First-principles data

formula  space group  case  method  remark  V/N [Å3/atom]
Mg2ScWS3O3  P1  -  HSE06 hybrid DFT  -  15.7
Nb3Ru2Mo4  P-3m1  -  MACE-MPA-0 (machine-learned potential)  -  16.1
L12 FePd3  Pm-3m  -  HSE12  -  14.5
RbO3  P21  -  HSE06 hybrid DFT  doubtful: it relaxed to a cell whose proportions differ from the given one's by over 8%  18.0
Si4C3Ge  I-42m  +1% uniaxial strain parallel to [110]  HSE06 hybrid DFT  -  12.5
CaInSeS  R3m  -  r2SCAN+SOC  -  24.7
LaZnGe2Si  I4mm  -  r2SCAN+SOC  -  20.2
Cs2AsF5  I4mm  -  SCAN+rVV10  -  21.6